Calculated properties

a-In2O3, reaction In-O + H2 → In-H + H-O of one molecule with one In-O bond, at one 2.23 Å bond picked as typical, with the attacked In bonded to 6 O, and the leaving O to 4 In at angles of 101°, 103° and 114° to the bond, with the molecule beside it, before it reacts by r2SCAN+rVV10 (remark: a learned potential made the glass; other bonds change too) → distance from the attacked In to the leaving O 2.30 Å, distance from the attacked In to the molecule's attacking H 2.55 Å, distance from the molecule's attacking H to the transferred H 0.76 Å, distance from the leaving O to the transferred H 1.92 Å